DFT results

compound  symmetry  functional  result
SrCaPdAg  Amm2  r²SCAN  compression modulus 41 GPa
Ba3V4O13  C2/c  HSE  theoretical electronic band gap 4.57 eV
Mg3Pt3CuZn2  P-62m  r²SCAN  ε″ (interband, 3 eV) 10; ε″ (interband, 5 eV) 6.3
La3SbN2  Pmmn  r²SCAN  effective mass of electrons 0.23 m0
La2YInO  P4/mmm  r²SCAN+rVV10  optical absorption per unit volume of a small spherical particle in water between 400 and 700 nm 21 μm²/μm³; optical absorption per unit volume of a small spherical particle in water between 700 and 1350 nm 4.7 μm²/μm³
NiPdAu2Bi6  P2_1/c  r²SCAN+rVV10  E_f -0.02 eV atom⁻¹
Ac2CdOsO8  P-1  r²SCAN  nearest-neighbour Os–O distance 1.84 Å; nearest-neighbour Cd–O distance 2.05 Å; nearest-neighbour Ac–O distance 2.49 Å
Ra2YbTaO6  Fm-3m  r²SCAN  spin splitting between the valence band edges 0.32 eV; conduction band edge splitting ΔEc between spin channels 2.88 eV
MgZr2Ni9  P4/mmm  r²SCAN  Zr 4d orbital occupancy per atom 3.3; band center ε_4d − EF of occupied Zr states -3.03 eV; Ni 3d orbital occupancy per atom 8.9; band center ε_3d − EF of occupied Ni states -1.88 eV
FePd4Au3  P4/mmm  r²SCAN  nearest-neighbour Fe–Pd distance 2.72 Å; nearest-neighbour Pd–Au distance 2.72 Å
Sr2Ca6Mn7TiO24  P1  r²SCAN+U  hole effective density of states (Nv) at 300 K 2.1e+20 cm⁻³; E(VB) − E(VB−1) in the spin channel of the valence-band maximum 0.01 eV; depth of the opposite-spin valence-band top below the VBM 0.04 eV
PbY2Br2  R-3m  r²SCAN+rVV10  DOS at EF with SOC 0.10 per eV per atom
TaCoRuGa  F-43m  r²SCAN  elastic constant C11 305 GPa; elastic constant C12 193 GPa; elastic constant C44 124 GPa
Ta15Ru  Pm-3m  r²SCAN  Ta 5d orbital occupancy per atom 4.0; band center ε_5d − EF of occupied Ta states -1.80 eV; Ru 4d orbital occupancy per atom 7.2; band center ε_4d − EF of occupied Ru states -2.70 eV
Y5AgS4  C2/m  r²SCAN  elastic constant C44 40.7 GPa; elastic constant C55 49.6 GPa; elastic constant C66 74.1 GPa; elastic constant C15 -11.8 GPa; elastic constant C25 -21.5 GPa; elastic constant C35 24.7 GPa
Ba2TiO3(TeO3)  R3  r²SCAN + spin-orbit coupling  magnitude of the valence-band spin splitting 0.00 meV; spin-orbit-induced spin splitting in the conduction band 18 meV; conduction band spin splitting parameter αc 0.20 eV Å
BaCu3Si  P4/nmm  r²SCAN  E_f -0.14 eV atom⁻¹
Mn3CrSn2(PO4)6  P1  r²SCAN+U shifted to the HSE06 gap  static index of refraction (electronic only) 1.89; high-frequency dielectric constant ε∞ 3.58; n at 589 nm 1.28; double refraction at long wavelengths 0.221; birefringence value (Δn) at λ = 589 nm 0.912; energy at which direct absorption first reaches 1 per micrometre 1.67 eV
GdBi2O4Br  P4/mmm  r²SCAN  maximum spin moment within an atomic sphere 6.89 Bohr magnetons
KAgPaSe3  Cmcm  r²SCAN+rVV10  E_f -1.32 eV atom⁻¹
La2ScCrSe6  P21/c  r²SCAN  elastic constant C46 0.0 GPa
Fr3Mg2F7  I4/mmm  r²SCAN + spin-orbit coupling  magnitude of the valence-band spin splitting 0.00 meV; k-linear spin-splitting coefficient of the valence band 0.00 eV Å; spin-orbit-induced spin splitting in the conduction band 0.00 meV; conduction band spin splitting parameter αc 0.00 eV Å
Pd12Cu6Ga  R-3  r²SCAN  Pd 4d orbital occupancy per atom 9.4; band center ε_4d − EF of occupied Pd states -2.65 eV; Cu 3d orbital occupancy per atom 9.8; band center ε_3d − EF of occupied Cu states -2.12 eV; Ga 4s orbital occupancy per atom 1.1; band center ε_4s − EF of occupied Ga states -7.12 eV
BaGa4Te7  Pmn2_1  r²SCAN+rVV10  elastic constant C44 9.9 GPa; elastic constant C55 9.6 GPa; elastic constant C66 7.3 GPa
Y4GaS3  I4/mmm  r²SCAN  free-carrier plasma frequency 3.23 eV; RMS Fermi velocity 6.34 ×10⁵ m/s; ρλ 31.1 ×10⁻¹⁶ Ω m²; smallest intraband plasma frequency 3.05 eV; largest intraband plasma frequency 3.31 eV; figure of merit ρλ along the optimal transport axis 29.9 ×10⁻¹⁶ Ω m²
HgZn2Te3  Cc  r²SCAN+rVV10  effective mass of conduction electrons along a direction inclined 12° to the reciprocal lattice vector a* 0.081 m0; electron effective mass along [010] 0.083 m0; me* (12° from [001]) 0.087 m0
SrBi3O4I3  I4mm  r²SCAN+rVV10  electron DOS effective mass 0.47 m0; effective conduction band density of states (300 K) 8e+18 cm⁻³; CB1–CB2 separation 0.70 eV; effective hole mass 1.0 m0; valence-band density-of-states effective mass 4.7 m0; hole effective density of states (Nv) at 300 K 2.5e+20 cm⁻³
Ba3Er2O5F2  I4/mmm  r²SCAN  nearest-neighbour Er–O distance 2.12 Å; nearest-neighbour Er–F distance 2.44 Å; nearest-neighbour Ba–F distance 2.68 Å; nearest-neighbour Ba–O distance 2.68 Å
Mg2Rh2Ga3  C2/m  r²SCAN  optical absorption per unit volume of a small spherical particle in water between 400 and 700 nm 19 μm²/μm³; optical absorption per unit volume of a small spherical particle in water between 700 and 1350 nm 6.2 μm²/μm³
BaSc2Te4  Cmcm  r²SCAN+rVV10  atomic volume 31.9 Å3/atom
Ca2Ni3B6  Cmmm  r²SCAN  optical absorption per unit volume of a small spherical particle in water between 400 and 700 nm 20 μm²/μm³; optical absorption per unit volume of a small spherical particle in water between 700 and 1350 nm 4.6 μm²/μm³
Nb3Cr8Si8  Pnma  HSE  theoretical electronic band gap 0.00 eV